Calculated properties

With r2SCAN+rVV10, we obtain for a free-standing HfO2 slab (parent phase: polar orthorhombic Pca21, orientation: (100), cation layers: 4) (polar axis c, bare) (remark: not checked against measurements; the k-mesh can miss a band edge) an ionisation energy (mean of both faces) of 7.65 eV, an electron affinity (mean of both faces) of 3.31 eV and a calculated band gap (counting any surface states) of 4.35 eV.

With one-shot HSE06 on r2SCAN+rVV10 orbitals and geometries, we obtain for a free-standing ZrO2 slab (parent phase: polar orthorhombic Pca21, orientation: (101), cation layers: 8) (polar axis c, with 1 × (O replaced by N on the positive face and H⁺ added on the negative face) per 37 Å² cell) (remark: this method missed its lab check; sensitive to the arrangement of H; the k-mesh can miss a band edge) an ionisation energy (from the bulk band edge, polarization's positive face) of 7.22 eV and an ionisation energy (from the bulk band edge, polarization's negative face) of 6.77 eV.

With one-shot HSE06 on r2SCAN+rVV10 orbitals and geometries, we obtain for an unsupported 6-cation-layer Hf0.5Zr0.5O2 (001) slab cleaved from the monoclinic P21/c phase (Hf and Zr in alternate planes, 1×2 cell, bare) (remark: not checked against measurements; the k-mesh can miss a band edge) an ionisation energy (mean of both faces) of 8.68 eV, an electron affinity (mean of both faces) of 3.05 eV and a calculated band gap (counting any surface states) of 5.63 eV.